DFT results

Crystal  Symmetry  System  Functional  Remark  Result
Al2Ga3N6Sc  P31m  -  LDA  doubtful: it includes the strain energy of another functional's geometry  formation energy from the elements -1.26 eV per atom
As2Fe  Pnnm  (100) surface plane, 13.1-Å-thick slab  GGA-PBEsol  -  electron work function 4.75 eV
TiVMnFe  P4mm  (110) surface, 4.1 Å film  GGA-PBE  doubtful  electron work function 4.37 eV
ordered Ga0.5Al0.5P  Pmn21  (100) surface plane, 7.7-Å-thick slab  LDA  -  ionization energy 5.89 eV
MoSi6W2  C222  neutral V(W) center, 36-atom cell, chemical potentials of the pure elements  PET-OMat-S (machine-learned potential)  -  defect formation enthalpy ΔHf 2.30 eV
ordered Mg0.5Zn0.5Te  R3m  (11-20) surface plane, 11.0-Å-thick slab  PW91  -  electron affinity (EA) 3.52 eV
BiSbSr4  I4mm  (100) surface plane, 5.0-Å-thick slab  PET-OMat-S (machine-learned potential)  -  surface formation energy 0.29 J/m^2
lautite (AsCuS)  -  Si(As) center, 1 out of 8  r²SCAN  -  substitutional energy -0.20 eV
BaO9Sr2Ti3  P3m1  -  GGA-PBE  -  reciprocal of the direction-averaged inverse hole effective mass 1.351 mₑ; excess enthalpy over a mechanical mixture of R3m BaTiO3 and R3m SrTiO3 5.904 meV per atom
MgO3Zn2  C2/m  (100) surface plane, 8.9-Å-thick slab  LDA  -  surface formation energy 2.05 J/m^2
ordered Ge0.25Si0.75O2  Pmmm  neutral V(O) center (site 2 of 4), 36-atom cell, chemical potentials of the pure elements  LDA  doubtful: it includes the strain energy of another functional's geometry  defect formation enthalpy ΔHf 7.14 eV
ordered AlS0.5Se0.5  -  atomically thin sheet  HSE06+D3(BJ)  -  electron affinity (EA) 3.80 eV
wurtzite AlAs  P63mc  neutral Al-on-As antisite, 72-atom cell, Al-rich  r2SCAN+D3(BJ)-ATM  doubtful: it includes the strain energy of another functional's geometry  defect formation enthalpy ΔHf 3.00 eV
AgBrClNa  R3m  (11-20) surface plane, 6.1-Å-thick slab  PET-OMAD-S (machine-learned potential)  -  surface formation energy 0.24 J/m^2
Li4N4Pb3Sr  I-42m  -  PET-OMat-S (machine-learned potential)  -  max. Γ phonon freq. (computed cell) 674.9 cm⁻¹
ordered ZrAs1.5P0.5  Pm  neutral V(As) center (site 5 of 6), 24-atom cell, chemical potentials of the pure elements  GGA-PBE  -  defect formation enthalpy ΔHf 2.28 eV